formula	symmetry	case	theory	remark	result
(110)-oriented NaCl-type SnSe surface	-	6.4 Å thick layer	PET-OMat-S (machine-learned potential)	-	E_surf 0.46 J m⁻²
(110)-oriented L21 VCo₂Si surface	-	4.0 Å thick layer	GGA-PBE	-	average nearest-neighbor distance ⟨dNN⟩ 2.317 Å; slab thickness between the outermost nuclei 2.019 Å; separation of the closest pair of atoms 2.289 Å
A15 Ti₃Ir	-	Hg-for-Ir substitution, substituted fraction x = 1/8	GGA-PBE	-	ΔE_sub 1.66 eV
K₂SeS₂	Cmc2₁, orthorhombic	-	GGA-PBEsol	-	aggregate compressional wave velocity VP 3.662 km s⁻¹; S-wave velocity of the polycrystalline material 2.145 km s⁻¹; Debye temperature from elastic wave velocities 237.4 K
(10-10)-oriented KSnAs surface	P6₃mc, hexagonal	7.1 Å thick layer	GGA-PBEsol	-	theoretical minimum direct band gap 0.657 eV
Mg₃ZnS₄	Cmmm, orthorhombic	-	GGA-PBEsol	-	average ε∞ 6.374; directionally averaged long-wavelength refractive index 2.525
Ta2WMo2	C2/m	(100) surface, 13.0 Å film	AM05	-	electron work function 3.55 eV
Hf₂TiC₃	I4/mmm, tetragonal	-	GGA-PBEsol	without LO-TO splitting	maximum zone-center phonon frequency (no LO-TO splitting) 703 1/cm
(10-10)-oriented ThRh₂ surface	P6₃/mmc, hexagonal	16.2 Å thick layer	GGA-PBEsol	-	electron work function 3.45 eV
(110)-oriented chalcopyrite CuGaSe₂ surface	-	7.9 Å thick layer	DFT-LDA	doubtful: it includes the strain energy of another functional's geometry	E_surf 0.59 J m⁻²
ScSbSe₂Te	R3m, rhombohedral	2D sheet, 1 monolayer	DFT-LDA	-	theoretical energy gap 1.23 eV
(110)-oriented Ga₂Cu surface	Fm-3m, cubic	8.1 Å thick layer	GGA-PBEsol	-	density of electronic states g(E) within roughly 0.2 eV on either side of the Fermi level 0.400 states/eV per atom
InAlMgO₄	R3m, rhombohedral	-	SevenNet-0 (machine-learned potential)	-	average volume per atom 11.5 Å³ per atom
BAl₅N₆	R3, rhombohedral	neutral N vacancy defect (site 4 of 4), supercell size: 48 atoms	r²SCAN	-	net spin magnetization integrated over the cell 1 μ_B; largest on-site spin moment 0.107 μ_B
PAsO₄	Pnma, orthorhombic	2D sheet, 1 monolayer	rev-vdW-DF2	-	conduction band minimum below the vacuum level 4.61 eV
AgAl₃	Cmmm, orthorhombic	Ga-for-Al substitution (next to 4 Ag and 8 Al), substituted fraction x = 1/24	MACE-MPA-0 (machine-learned potential)	-	ΔE_sub 0.01 eV